{"formula": "Zn3In5", "sg": "P-1", "xc": "r2SCAN", "average Bader volume per Zn atom [Å^3]": 18.6, "average Bader volume per In atom [Å^3]": 25.3}
{"formula": "Sr2Ca2Ni3C5", "sg": "C2/m", "xc": "r2SCAN", "average Bader volume per Sr atom [Å^3]": 18.9, "average Bader volume per Ca atom [Å^3]": 14.1, "average Bader volume per Ni atom [Å^3]": 19.1, "average Bader volume per C atom [Å^3]": 15.3}